Computed values

[harmonic transition-state theory on r2SCAN+rVV10//rev-vdW-DF2] reaction MoH2Cp2* → MoHCp2* + H* on Si-terminated tetragonal MoSi2(112) precovered with 4.8 CH3 per nm², 1.65 nm² cell (remark: the same calculation in rev-vdW-DF2 missed its lab check on clean surfaces' barriers; the surface itself rearranges; the layer rearranges into a higher form than its reference, and a lower one may exist; may be too fast, as any rise to the separated fragments isn't counted): log10 kf(200 °C) in s⁻¹ = 4.6, log10 kf(300 °C) in s⁻¹ = 5.9, log10 kf(400 °C) in s⁻¹ = 6.9, log₁₀ of the reaction probability per gas-surface collision at 300 °C, without blocking by the layer = -7.3
[harmonic transition-state theory on rev-vdW-DF2] reaction step c-C5H5* → CHCHCHCHCH* over Rh(100) (remark: this method missed its lab check on barriers): log10 kf(200 °C) in s⁻¹ = 2.1, log10 kf(300 °C) in s⁻¹ = 3.9, log10 kf(400 °C) in s⁻¹ = 5.2, log10 of the reverse rate constant in s⁻¹ at 300 °C = 8.3
[harmonic transition-state theory on optB88-vdW//rev-vdW-DF2] step CH3CH2OH* → CH3CHOH* + H* on TMM-precovered Ru(0001) (2.9 TMM/nm²), 1.02 nm² cell, tmm: trimethylenemethane (remark: the same calculation in rev-vdW-DF2 missed its lab check on clean surfaces' barriers): log10 kf(200 °C) in s⁻¹ = -4.3, log10 kf(300 °C) in s⁻¹ = -1.7, log10 kf(400 °C) in s⁻¹ = 0.2, lg(k_rev/s⁻¹) at 300 °C, site-normalised, unit coverages = 5.7, log₁₀ of the reaction probability per gas-surface collision at 300 °C, without blocking by the layer = -13.8
[harmonic transition-state theory on r2SCAN+rVV10//rev-vdW-DF2] the reaction SiCl2CH3* → SiClCH3* + Cl* on Si/Ti-terminated Ti5Si3(0001) (remark: the same calculation in rev-vdW-DF2 missed its lab check on barriers; run without spin, with rev-vdW-DF2's change with spin added; the program warned about an electronic state; no saddle was found on the path): log10 kf(200 °C) in s⁻¹ = 6.1, log10 kf(300 °C) in s⁻¹ = 7.6, log10 kf(400 °C) in s⁻¹ = 8.6, lg(k_rev/s⁻¹) at 300 °C, site-normalised, unit coverages = -2.7
[harmonic transition-state theory on optB88-vdW//rev-vdW-DF2] reaction Ir(cyclo[CCH2CH2CHCHCH2CH2CH])(EtCp)* → Ir(EtCp)* + cyclo[CCH2CH2CHCHCH2CH2CH]* on Ir(100) (remark: the same calculation in rev-vdW-DF2 missed its lab check on barriers; an adsorbate's ring lies on the surface, and has nearly left its metal; the saddle has no imaginary mode on a rigid slab; the barrier may be too low, as DFT didn't follow the whole path): log10 kf(200 °C) in s⁻¹ = 2.3, log10 kf(300 °C) in s⁻¹ = 4.2, log10 kf(400 °C) in s⁻¹ = 5.4
[harmonic transition-state theory on r2SCAN+rVV10//rev-vdW-DF2] elementary step cyclo[CH2CH2CH2CHCHCH]* → 1,3-CHD* + H* over Pt(111), chd: 1,3-cyclohexadiene (remark: the same calculation in rev-vdW-DF2 missed its lab check on barriers): log10 kf(200 °C) in s⁻¹ = 6.4, log10 kf(300 °C) in s⁻¹ = 7.7, log10 kf(400 °C) in s⁻¹ = 8.5, lg(k_rev/s⁻¹) at 300 °C, site-normalised, unit coverages = 3.8
[harmonic transition-state theory on RPBE//rev-vdW-DF2] Ni(tmeda)Cl2* + Al(CH3)2Cl* → Ni(tmeda)Cl* + Al(CH3)2Cl2* on Al-terminated Ni2Al3(10-11), tmeda: tetramethylethylenediamine (remark: only an estimate, as no saddle converged; further bonds break past the saddle): log10(kf/s⁻¹) at 200 °C, per site at unit coverages = 5.9, log10(kf/s⁻¹) at 300 °C, per site at unit coverages = 7.0, log10(kf/s⁻¹) at 400 °C, per site at unit coverages = 7.9, lg(k_rev/s⁻¹) at 300 °C, site-normalised, unit coverages = 1.1
[harmonic transition-state theory on RPBE//rev-vdW-DF2] CH3CHCH2(ads) → CH3CHCH(ads) + H(ads) on Si-terminated Mo5Si3(110): log10 kf(200 °C) in s⁻¹ = 4.6, log10 kf(300 °C) in s⁻¹ = 6.0, log10 kf(400 °C) in s⁻¹ = 7.0, lg(k_rev/s⁻¹) at 300 °C, site-normalised, unit coverages = 7.5, log10 of the reactive sticking probability at 300 °C = -6.1
[harmonic transition-state theory on optB88-vdW//rev-vdW-DF2] AlH(CH3)I* → Al(CH3)I* + H* on Al/Cu-terminated θ-CuAl2(101) (remark: the same calculation in rev-vdW-DF2 missed its lab check on barriers): log10 kf(200 °C) in s⁻¹ = 11.5, log10 kf(300 °C) in s⁻¹ = 11.9, log10 kf(400 °C) in s⁻¹ = 12.1, lg(k_rev/s⁻¹) at 300 °C, site-normalised, unit coverages = 10.7, log10 of the reactive sticking probability at 300 °C = 0.0
[harmonic transition-state theory on rev-vdW-DF2] reaction Ni(tmeda)Cl2* → Ni(CH3N(CH2)CH2CH2N(CH3)CH3)Cl2* + H* on Al-terminated NiAl(100), tmeda: tetramethylethylenediamine (remark: this method missed its lab check on barriers; the program warned about an electronic state; the barrier may be far too high, as the path may not begin at the reactant's lowest pose; it probably has a faster way to split): log10 kf(200 °C) in s⁻¹ = -1.0, log10 kf(300 °C) in s⁻¹ = 1.8, log10 kf(400 °C) in s⁻¹ = 3.7, lg(k_rev/s⁻¹) at 300 °C, site-normalised, unit coverages = -6.5, log10 of the reactive sticking probability at 300 °C = 0.0
[harmonic transition-state theory on optB88-vdW//rev-vdW-DF2] reaction cyclo[CH2CH2CHCHCH]* → CpH* + H* on Si-terminated ZrSi2(021) (axes c < a < b) (remark: the same calculation in rev-vdW-DF2 missed its lab check on barriers): log10 kf(200 °C) in s⁻¹ = 2.3, log10 kf(300 °C) in s⁻¹ = 4.2, log10 kf(400 °C) in s⁻¹ = 5.5, lg(k_rev/s⁻¹) at 300 °C, site-normalised, unit coverages = 2.8
[harmonic transition-state theory on rev-vdW-DF2] reaction Al(CH3)* → Al* + CH3* on Al/Rh-terminated RhAl(110) precovered with 5.9 Al(CH3) per nm², 1.01 nm² cell (remark: this method missed its lab check on clean surfaces' barriers; the barrier may be too high, as the path starts above the reactants' lowest state; the saddle has no imaginary mode on a rigid slab): log10 kf(200 °C) in s⁻¹ = -6.5, log10 kf(300 °C) in s⁻¹ = -3.1, log10 kf(400 °C) in s⁻¹ = -0.8
[harmonic transition-state theory on RPBE//rev-vdW-DF2] loss of one H atom from adsorbed NH3 to the Mo(321) surface, leaving NH2* and H*, at a CH2CHCH2 precoverage of 2.7 per nm², 1.11 nm² cell: log10 kf(200 °C) in s⁻¹ = 4.9, log10 kf(300 °C) in s⁻¹ = 6.1, log10 kf(400 °C) in s⁻¹ = 7.0, lg(k_rev/s⁻¹) at 300 °C, site-normalised, unit coverages = -1.5
[harmonic transition-state theory on optB88-vdW//rev-vdW-DF2] the reaction Si2Cl6* → SiCl2SiCl3* + Cl* on Co/Si-terminated CoSi(100) precovered with 13.7 Si per nm², 1.17 nm² cell (remark: the same calculation in rev-vdW-DF2 missed its lab check on clean surfaces' barriers; may be too fast, as any rise to the separated fragments isn't counted): log10 kf(200 °C) in s⁻¹ = 7.7, log10 kf(300 °C) in s⁻¹ = 8.5, log10 kf(400 °C) in s⁻¹ = 9.0, log10 of the reactive sticking probability at 300 °C = -2.0
[harmonic transition-state theory on RPBE//rev-vdW-DF2] the reaction SiH2I2* → SiHI2* + H* on Si-terminated tetragonal WSi2(112) precovered with 9.6 CO per nm², 1.24 nm² cell (remark: the surface itself rearranges; the layer rearranges into a lower form than its reference; an adsorbed state may be short-lived; the layer has a lower arrangement that the search missed; counts from the reactant's rearranged layer; the search may have missed a lower arrangement of the layer; may include a further rebuilding of the surface; the layer is metastable; only an estimate, as no saddle converged; the reactant is unbound in this method, so this means little): log10 kf(200 °C) in s⁻¹ = -12.4, log10 kf(300 °C) in s⁻¹ = -8.0, log10 kf(400 °C) in s⁻¹ = -4.9
[harmonic transition-state theory on rev-vdW-DF2] Ti(CH3)Cl3* + H* → Ti(CH3)Cl2* + HCl* step on Si-terminated TiSi2(111) in the C54 structure at 17.6 nm⁻² H precoverage, 1.36 nm² cell (remark: this method missed its lab check on clean surfaces' barriers; the surface itself rearranges; the layer rearranges into a higher form than its reference, and a lower one may exist; it may split as it lands; the layer has a lower arrangement that the search missed; the barrier may be far too high, as the path may not begin at the reactant's lowest pose; the search may have missed a lower arrangement of the layer; may include a further rebuilding of the surface; may be too fast, as any rise to the separated fragments isn't counted): log10(kf/s⁻¹) at 200 °C, per site at unit coverages = -17.8, log10(kf/s⁻¹) at 300 °C, per site at unit coverages = -12.2, log10(kf/s⁻¹) at 400 °C, per site at unit coverages = -8.2
[harmonic transition-state theory on optB88-vdW//rev-vdW-DF2] reaction Ti(N(CH3)2)2Cl2* → Ti(N(CH3)2)Cl2* + N(CH3)2* on Al-terminated Al3Ti(110) precovered with 2.9 N(CH3)2 per nm², 1.4 nm² cell (remark: the same calculation in rev-vdW-DF2 missed its lab check on clean surfaces' barriers; the layer rearranges into a higher form than its reference, and a lower one may exist; may be too fast, as any rise to the separated fragments isn't counted): log10 kf(200 °C) in s⁻¹ = 0.6, log10 kf(300 °C) in s⁻¹ = 2.5, log10 kf(400 °C) in s⁻¹ = 3.9, log₁₀ of the reaction probability per gas-surface collision at 300 °C, without blocking by the layer = -12.3
[harmonic transition-state theory on rev-vdW-DF2] the reaction CHNH* → CH* + NH* on Al-terminated D023-ZrAl3(110) (remark: this method missed its lab check on barriers): log10 kf(200 °C) in s⁻¹ = 6.0, log10 kf(300 °C) in s⁻¹ = 7.3, log10 kf(400 °C) in s⁻¹ = 8.2, lg(k_rev/s⁻¹) at 300 °C, site-normalised, unit coverages = -2.3
[harmonic transition-state theory on optB88-vdW//rev-vdW-DF2] dissociation of adsorbed SiH3Cl into SiH3* and Cl* on Si-terminated CoSi2(111) bearing 3.6 CO per nm², 1.12 nm² cell (remark: the same calculation in rev-vdW-DF2 missed its lab check on clean surfaces' barriers): log10 kf(200 °C) in s⁻¹ = 2.2, log10 kf(300 °C) in s⁻¹ = 3.8, log10 kf(400 °C) in s⁻¹ = 5.0, lg(k_rev/s⁻¹) at 300 °C, site-normalised, unit coverages = 1.9, log₁₀ of the reaction probability per gas-surface collision at 300 °C, without blocking by the layer = -7.3
[harmonic transition-state theory on rev-vdW-DF2] the reaction SiH3Cl* → SiH2Cl* + H* on Ru/Si-terminated CsCl-type RuSi(110) precovered with 14.4 Si per nm², 0.97 nm² cell (remark: this method missed its lab check on clean surfaces' barriers): log10 kf(200 °C) in s⁻¹ = 4.2, log10 kf(300 °C) in s⁻¹ = 5.4, log10 kf(400 °C) in s⁻¹ = 6.3, log10 of the reactive sticking probability at 300 °C = -7.1
[harmonic transition-state theory on RPBE//rev-vdW-DF2] SiHCl3* → SiHCl2* + Cl* step on PtSi(011) with Si termination, axes b < a < c, and 5.1 F per nm² preadsorbed, 1.58 nm² cell (remark: the reactant is unbound in this method, so this means little): log10 kf(200 °C) in s⁻¹ = -15.5, log10 kf(300 °C) in s⁻¹ = -10.8, log10 kf(400 °C) in s⁻¹ = -7.4
[harmonic transition-state theory on rev-vdW-DF2] Si2H6* → 2 SiH3* on Si-terminated TaSi2(10-12) with 6.5 nm⁻² of preadsorbed I, 1.53 nm² cell (remark: this method missed its lab check on clean surfaces' barriers; the surface itself rearranges; an adsorbed state may be short-lived; the layer rearranges into a higher form than its reference, and a lower one may exist; the search may have missed a lower arrangement of the layer; no saddle, and the path may rise further): log10 kf(200 °C) in s⁻¹ = -7.9, log10 kf(300 °C) in s⁻¹ = -4.9, log10 kf(400 °C) in s⁻¹ = -2.8
[harmonic transition-state theory on r2SCAN+rVV10//rev-vdW-DF2] dissociation of adsorbed CCCHC(C)O into adsorbed CHCC and CCO on Al/Cu-terminated η2-CuAl(001) (axis setting b < c < a) (remark: the same calculation in rev-vdW-DF2 missed its lab check on barriers; the surface itself rearranges; a much lower path may exist): log10 kf(200 °C) in s⁻¹ = -1.1, log10 kf(300 °C) in s⁻¹ = 1.6, log10 kf(400 °C) in s⁻¹ = 3.5
[harmonic transition-state theory on RPBE//rev-vdW-DF2] chlorine transfer to the surface (MoOCl* → MoO* + Cl*) on Si-terminated Mo3Si(110) with an initial Si adatom density of 14.8 nm⁻², 1.35 nm² cell (remark: an adsorbed state may be short-lived; the layer has a lower arrangement that the search missed; the surface itself rearranges): log10 kf(200 °C) in s⁻¹ = 8.0, log10 kf(300 °C) in s⁻¹ = 8.7, log10 kf(400 °C) in s⁻¹ = 9.3
[harmonic transition-state theory on RPBE//rev-vdW-DF2] reaction Ti(N(CH3)2)3(Cp)* → Ti(N(CH3)2)2(Cp)* + N(CH3)2* on N/Ti-terminated TiN(100) (remark: the reactant is unbound in this method, so this means little): log10 kf(200 °C) in s⁻¹ = 0.7, log10 kf(300 °C) in s⁻¹ = 2.8, log10 kf(400 °C) in s⁻¹ = 4.3
[harmonic transition-state theory on optB88-vdW//rev-vdW-DF2] reaction dmbd* → CH3C(CH)C(CH2)CH3* + H* on Al/Ru-terminated RuAl(110), dmbd: 2,3-dimethylbutadiene (remark: the same calculation in rev-vdW-DF2 missed its lab check on barriers): log10 kf(200 °C) in s⁻¹ = 8.3, log10 kf(300 °C) in s⁻¹ = 9.1, log10 kf(400 °C) in s⁻¹ = 9.7, lg(k_rev/s⁻¹) at 300 °C, site-normalised, unit coverages = 8.4, log10 of the reactive sticking probability at 300 °C = 0.0
[harmonic transition-state theory on RPBE//rev-vdW-DF2] reaction AlH3(N(CH3)3)* → AlH3* + N(CH3)3* on Al-terminated γ-TiAl(110) precovered with 17.5 Al per nm², 1.37 nm² cell (remark: may be too fast, as any rise to the separated fragments isn't counted): log10 kf(200 °C) in s⁻¹ = 5.7, log10 kf(300 °C) in s⁻¹ = 7.1, log10 kf(400 °C) in s⁻¹ = 8.0, log10 of the reactive sticking probability at 300 °C = -6.4
[harmonic transition-state theory on RPBE//rev-vdW-DF2] reaction Hf(N(CH3)2)3(NH)* → Hf(HN(CH3)2)(N(CH3)2)2N* on Hf/N-terminated HfN(100): log10 kf(200 °C) in s⁻¹ = -6.4, log10 kf(300 °C) in s⁻¹ = -3.2, log10 kf(400 °C) in s⁻¹ = -1.0, log10 of the reverse rate constant in s⁻¹ at 300 °C = 5.4